Calculated properties

1. EuFCl [#129], (100) slab, 10.1 Å slab: HSE06 electron affinity 1.2 eV
2. HgNaCsF6 [#149], (11-20) slab, 8.9 Å slab: HSE06 (remark: doubtful: this k-mesh is coarse for a metal) electron affinity 7.8 eV
3. PdTe5 [#10], palladium-site manganese, sublattice concentration 1/4: HSEsol density of states within about 0.4 eV of the Fermi level 0.320 states/eV per atom, spin polarisation near the Fermi level 12.59 %, net spin moment of the cell 3.905 μB, largest spin moment on one atom 4.316 μB
4. FeCu2SiSe4 [#42], neutral selenium vacancy (site 1 of 2), supercell size: 32 atoms, reference: pure elements: GGA-PBEsol (remark: doubtful) formation energy 2.8 eV